Computed values

cobalt platinum hydride CoPtH6 (R-3, rhombohedral) by DFT-r2SCAN -> formation enthalpy 0.1 eV/atom
CGeSi6 (R3m, rhombohedral) by LAK (remark: doubtful: it includes the strain energy of another functional's geometry) -> formation enthalpy 0.2 eV/atom
CsRbTlInO4 (P2/m) by SevenNet-0 (machine-learned potential) -> formation enthalpy -1.2 eV/atom
intermetallic V6Mo3AlZn2 (Immm, orthorhombic) by MACE-MPA-0 (machine-learned potential) -> formation enthalpy 0.0 eV/atom
intermetallic Ni2Cu3Al3 (P-62m, hexagonal) by DFT-r2SCAN -> formation enthalpy -0.4 eV/atom
Ag2ZnHfTe4 (I-4) by SevenNet-l3i5 (machine-learned potential) -> formation enthalpy -0.4 eV/atom
AlGa3P2Sb2 (R3m, rhombohedral) by DFT (LDA) -> formation enthalpy -0.2 eV/atom
intermetallic SrNiCuAl (R3m, rhombohedral) by rVV10 -> formation enthalpy -0.3 eV/atom